First-principles data

| compound | space group | case | functional | remark | result |
|---|---|---|---|---|---|
| Pt2PdSe6 | P-31m | P-31m order with 33% unlike pairs | rVV10 | - | N(E) within ~0.4 eV of E_F 0.364 states/eV per atom; energy per atom referenced to the P-31m-ordered phase with 67% unlike pairs 3.522 meV atom⁻¹ |
| ZrNb2ReS8 | P3m1 | - | DFT (LDA) | - | N(E) within ~0.4 eV of E_F 0.590 states/eV per atom |
| Pb3Pt3Se5Te | P3m1 | - | r²SCAN+rVV10 | - | N(E) within ~0.4 eV of E_F 0.443 states/eV per atom |
| Sn4Cu2NbZr | Cm | P = 4 GPa | DFT-PBEsol | - | N(E) within ~0.4 eV of E_F 0.323 states/eV per atom |
| AgPAsN | C2 | C2-ordered, unlike-pair fraction 36% | DFT-PBEsol | doubtful: the cells may differ in a second way, such as a distortion that only some of them made, so their differences needn't come from the stated change | N(E) within ~0.4 eV of E_F 0.259 states/eV per atom; configurational energy (I212121 ordering taken as zero) 35.54 meV atom⁻¹ |
| Mo4Hf3N7 | C2/m | - | DFT-r2SCAN | - | N(E) within ~0.4 eV of E_F 0.414 states/eV per atom |
| SnHg5Ca5Li | Imm2 | - | DFT-r2SCAN | - | N(E) within ~0.4 eV of E_F 0.474 states/eV per atom |
| Cr2Te2BrI | Pmm2 | non-spin-polarized | MS0 | - | N(E) within ~0.4 eV of E_F 1.021 states/eV per atom |
| C14H8CuP6O2 | P-1 | P = 3 GPa | r²SCAN+D3(BJ) | - | N(E) within ~0.4 eV of E_F 0.089 states/eV per atom |
| Co6NiGe4 | P3m1 | - | MVS | - | N(E) within ~0.4 eV of E_F 1.022 states/eV per atom; spin polarisation in the vicinity of the Fermi level -60.23 %; largest local magnetic moment (spin contribution) 1.684 μ_B |
| Fe9Mo3Co2 | Amm2 | at 10 GPa | DFT-r2SCAN | doubtful | N(E) within ~0.4 eV of E_F 0.614 states/eV per atom; spin polarisation in the vicinity of the Fermi level 5.85 %; largest local magnetic moment (spin contribution) 3.003 μ_B |
| WMo2SnSe8 | P3m1 | - | HSE06+D3(BJ) | - | N(E) within ~0.4 eV of E_F 0.145 states/eV per atom |
| AuCu3Te2 | I4_132 | - | DFT-PBEsol | - | N(E) within ~0.4 eV of E_F 0.258 states/eV per atom |
| Ti2TaSi3C6 | P3m1 | - | DFT (LDA) | - | N(E) within ~0.4 eV of E_F 0.244 states/eV per atom |
| Au4Y3As4 | Immm | - | DFT (LDA) | - | N(E) within ~0.4 eV of E_F 0.411 states/eV per atom |
| Ir3Pt5Co2Si5 | R3m | - | DFT-PBEsol | - | N(E) within ~0.4 eV of E_F 0.901 states/eV per atom |
| PtRu5CoW5 | Imm2 | - | DFT (LDA) | - | N(E) within ~0.4 eV of E_F 0.874 states/eV per atom |
| Ni6Pd2Sn3Sb | Pmm2 | -0.5% uniaxial strain along [001] | DFT (LDA) | - | N(E) within ~0.4 eV of E_F 0.652 states/eV per atom |
| Hf2CuCeN4 | Cmcm | (001) plane strained biaxially by +1.6% | DFT-PBEsol | - | N(E) within ~0.4 eV of E_F 0.928 states/eV per atom; spin polarisation in the vicinity of the Fermi level 42.23 %; largest local magnetic moment (spin contribution) 0.389 μ_B; E_strained − E_unstrained 9.432 meV atom⁻¹; mean in-plane stress σ_∥ (positive = tensile) 7.603 GPa |
| Ga2Ge2Te7 | C2/m | on the lattice of Sc2Ge2Te7 | DFT-r2SCAN | - | N(E) within ~0.4 eV of E_F 0.504 states/eV per atom |
| PbFe3 | P4mm | - | DFT-r2SCAN | not the ground state | N(E) within ~0.4 eV of E_F 0.846 states/eV per atom; largest local magnetic moment (spin contribution) 2.913 μ_B |
| Au2Cu2O3 | I41/amd | on the lattice of Ag2Cu2O3 | DFT-r2SCAN | doubtful | N(E) within ~0.4 eV of E_F 0.216 states/eV per atom; largest local magnetic moment (spin contribution) 0.606 μ_B |
| Al2Ga4N3AsP2 | R3 | - | DFT-PBEsol | - | N(E) within ~0.4 eV of E_F 0.091 states/eV per atom |
| Fe5Mn6Ge | Immm | - | DFT-PBEsol | doubtful | N(E) within ~0.4 eV of E_F 1.115 states/eV per atom; spin polarisation in the vicinity of the Fermi level -1.66 %; largest local magnetic moment (spin contribution) 1.913 μ_B |
| Cd5HgO6 | C2/m | +1.6% biaxial strain in the (001) plane | LAK | - | N(E) within ~0.4 eV of E_F 0.245 states/eV per atom |
| VNbN2 | Fdd2 | - | DFT-r2SCAN | - | N(E) within ~0.4 eV of E_F 0.181 states/eV per atom; configurational energy (Imm2 ordering taken as zero) 8.600 meV atom⁻¹ |
| Ni2MnRhSe8 | C2/m | - | DFT-r2SCAN | not the ground state | N(E) within ~0.4 eV of E_F 0.356 states/eV per atom; spin polarisation in the vicinity of the Fermi level 7.97 %; largest local magnetic moment (spin contribution) 3.308 μ_B |
| RuPt9Mg2 | P4/mmm | - | DFT (LDA) | - | N(E) within ~0.4 eV of E_F 0.982 states/eV per atom |
| Ni3Pd | Imm2 | collinear AFM, moments changing sign from one (100) plane to the next | DFT-PBEsol | - | N(E) within ~0.4 eV of E_F 2.464 states/eV per atom; largest local magnetic moment (spin contribution) 0.000 μ_B; total energy minus that of the run with ferromagnetic starting moments 62.40 meV per Ni atom |
| VTi4Ge3 | I4/mcm | uniaxial strain ∥ [110]: +2.4% | N12 | - | N(E) within ~0.4 eV of E_F 0.965 states/eV per atom |
| Pt5S3Se6Te | P3m1 | - | HSE06+D3(BJ) | - | N(E) within ~0.4 eV of E_F 0.190 states/eV per atom |
| Pt3Fe8Pd | P2/m | - | DFT-r2SCAN | - | N(E) within ~0.4 eV of E_F 0.678 states/eV per atom; spin polarisation in the vicinity of the Fermi level -63.24 %; G_VRH 48.57 GPa; aggregate Young's modulus Y (VRH) 134.3 GPa; largest local magnetic moment (spin contribution) 3.198 μ_B; Poisson's ratio (Voigt–Reuss–Hill average) 0.383 |